Calculated properties

Sr2YFeO5 (Cmc21) by r2SCAN+U => hole effective mass along c 1.6 m_e, a-axis hole effective mass 3.6 m_e, effective hole mass parallel to b 42 m_e
CsCoSbCl6 (P312) by r2SCAN+U+rVV10 shifted to the HSE06 gap => ordinary refractive index at 589 nm 1.90, refractive index at 589 nm for light polarized along c 1.85
Mg14SnSb (P-6m2) by DFT-r2SCAN => theoretical energy gap including spin-orbit interaction 0.00 eV
NbHSeS (R3m) by r2SCAN+rVV10 => m_e* in the ab plane 0.74 m_e, effective mass of electrons along the crystallographic c axis 0.63 m_e
CaMgAgGa (F-43m) by DFT-HSE06 => theoretical energy gap 0.00 eV
Sn3W(PO4)6 (R3) by DFT-r2SCAN => Pugh ratio (K/G) 1.43, longitudinal wave velocity 5.34 km s⁻¹, transverse sound velocity 3.21 km s⁻¹, average acoustic velocity 3.56 km s⁻¹, θ_D 441 K, lower limit of lattice thermal conductivity 1.1 W m⁻¹ K⁻¹
YMgCu (P-62m) by DFT-r2SCAN => first-neighbor distance r(Mg–Cu) 2.69 angstrom, first-neighbor distance r(Y–Cu) 3.01 angstrom
AgAl2 (P3m1) by DFT-r2SCAN => absorptive part of the interband relative permittivity at 3 eV 12, absorptive part of the interband relative permittivity at 5 eV 2.8
Fe5(PO4)4 (P-1) by r2SCAN+U => first-neighbor distance r(P–O) 1.50 angstrom, first-neighbor distance r(Fe–O) 1.93 angstrom
Ba3Tm2O5Cl2 (I4/mmm) by DFT-r2SCAN => m_e* in the ab plane 0.50 m_e, effective mass of electrons along the crystallographic c axis 0.82 m_e
Ba2UMoO6 (Fm-3m) by r2SCAN+U => magnetic moment at the O site 0.00 Bohr magnetons
Bi14CrO24 (P1) by r2SCAN shifted to the HSE06 gap => index of refraction at 34° to the b-axis for a wavelength of 589 nm 2.38, refractive index for 589 nm light polarised at an angle of 32° to the a-axis 2.38, principal refractive index at 589 nm (axis inclined 19° to c) 2.41